First-principles data

When Zn$_2$Cd$_2$S$_3$Se (P3m1, no. 156) (uniaxial [1-100] strain of +2.4%) is calculated with PBEsol, the calculated bandgap is 0.60 eV.
We ran r2SCAN on Ni$_2$Ti$_2$GeSi (P2$_1$/m, no. 11) and found that its calculated bandgap is 0.00 eV.
We ran MACE-MPA-0 (machine-learned potential) on SnZnO2 (P4mm) (remark: doubtful: it includes the strain energy of another functional's geometry) and found that its heat of formation is -1.30 eV per atom.
We ran PBEsol on YScN$_2$ (R-3m, no. 166) (remark: without LO-TO splitting) and found that its highest-frequency Γ mode without LO–TO splitting is 594 cm^-1.
When MgGeO$_2$ (P4/nmm, no. 129) is calculated with r²SCAN+rVV10, the m$_e$* is 0.41 m₀.
When Cs2PbGeI6 (P4/mmm) (at 6 GPa) is calculated with PBE, the lattice parameter along the a axis is 5.789 Å, the unit cell dimension c is 11.50 Å, the mass density is 5.631 g/cm³, the ⟨d$_{NN}$⟩ is 3.084 Å, the distance from germanium to the closest atom in its first coordination shell is 2.770 Å and the longest Ge–neighbour distance in the first coordination sphere is 2.895 Å.
In experiments on unstrained NiCl2 (CdCl2 type, R-3m), a = 3.481, c = 17.3 Å (298 K). In experiments on unstrained NiCl2 (R-3m), the density is 3.6 g/cm³. When CdCl2-type NiCl$_2$ (biaxially strained by -1.5% in the (0001) plane) is calculated with PBE+D3(BJ), the lattice parameter along the a axis is 3.397 Å, the unit cell dimension c is 17.25 Å, the mass density is 3.746 g/cm³, the ⟨d$_{NN}$⟩ is 2.371 Å, the distance from nickel to the closest atom in its first coordination shell is 2.371 Å and the longest Ni–neighbour distance in the first coordination sphere is 2.371 Å.
We ran PBEsol on HfGe$_3$O$_8$ (P2, no. 3) and found that its volume per atom is 9.9 Å3/atom.
We ran PBE on NbZnLaSrO$_6$ (F-43m, no. 216) and found that its calculated bandgap is 2.55 eV.
In experiments on BaSe2 (ThC2 type, C2/c), the density is 4.94 g/cm³ (X-ray diffraction). When BaSe$_2$ (I4/mmm, no. 139) is calculated with PBE, the mass density is 4.457 g/cm³, the ⟨d$_{NN}$⟩ is 2.746 Å, the lattice parameter along the a axis is 4.459 Å, the unit cell dimension c is 11.07 Å and the average distance from the Se site to its first coordination shell is 2.430 Å.
We ran PET-OMat-S (machine-learned potential) on Sn$_2$AgAu (P-3m1, no. 164) and found that its softest optical mode frequency at q = 0 (negative if unstable) is 53.09 cm^-1.
When AgSc (Pm-3m, no. 221) (in the unit cell of LaAg) is calculated with PW91, the near-Fermi-level density of states (DOS, window half-width ≈ 0.2 eV) is 1.207 states/eV per atom.
When Li$_2$SiO$_3$ (Cmc2$_1$, no. 36) is calculated with SevenNet-l3i5 (machine-learned potential), the shear modulus (VRH average) is 47.63 GPa and the polycrystalline Young's modulus (Hill) is 117.2 GPa.
We ran PBE on WNbCN (P3m1, no. 156) and found that its mass density is 11.62 g/cm³, its ⟨d$_{NN}$⟩ is 2.212 Å, its lattice parameter along the a axis is 2.928 Å, its unit cell dimension c is 5.828 Å and its average nearest-neighbor distance at the 6-coordinate W site is 2.204 Å.
When NiZrGe half-Heusler is calculated with PBEsol, the m$_e$* is 0.65 m₀.
When Cr$_2$CN (R-3m, no. 166) (AFM, alternating (0001) planes) is calculated with PBEsol, the mass density is 6.398 g/cm³ and the ⟨d$_{NN}$⟩ is 2.024 Å.
We ran PBEsol on ZnMg$_2$O$_3$ (P-3m1, no. 164) (biaxially strained by +1% in the (11-20) plane) (remark: without LO-TO splitting) and found that its highest-frequency Γ mode without LO–TO splitting is 606 cm^-1.
We ran LAK on PdCo$_3$Fe$_4$ (P4/mmm, no. 123) and found that its near-Fermi-level density of states (DOS, window half-width ≈ 0.2 eV) is 0.351 states/eV per atom, its spin polarisation near the Fermi level is -32.84 % and its maximum site-projected spin moment is 3.184 μB.
When Ti3YN (Pm-3m) is calculated with SevenNet-l3i5 (machine-learned potential), the heat of formation is -0.60 eV per atom.
We ran PBEsol on BiPd$_2$La$_2$ (P4/mbm, no. 127) and found that its softest optical mode frequency at q = 0 (negative if unstable) is 51.67 cm^-1.
We ran PBE on HfZr3O8 (Amm2) (+0.5% uniaxial strain along [100]) (remark: doubtful) and found that its hole effective mass (harmonic mean over directions) is 1.593 m₀.
When delta′-NbN is calculated with revPBE, the near-Fermi-level density of states (DOS, window half-width ≈ 0.2 eV) is 0.205 states/eV per atom and the average band velocity magnitude at E$_F$ is 4.495 10⁵ m/s.
We ran PBEsol on AgBaTeF (P4/nmm, no. 129) and found that its mass density is 6.830 g/cm³, its ⟨d$_{NN}$⟩ is 2.747 Å, its lattice parameter along the a axis is 4.486 Å, its unit cell dimension c is 9.466 Å and its average nearest-neighbor distance at the 4-coordinate Ag site is 2.847 Å.
When TiIrO4 (P21/c) (-0.5% uniaxial strain along [001]) is calculated with PBEsol, the lattice parameter along the a axis is 5.514 Å, the b-axis lattice constant is 4.631 Å, the unit cell dimension c is 5.429 Å, the mass density is 8.008 g/cm³, the ⟨d$_{NN}$⟩ is 1.942 Å and the distance from oxygen to the closest atom in its first coordination shell is 1.935 Å.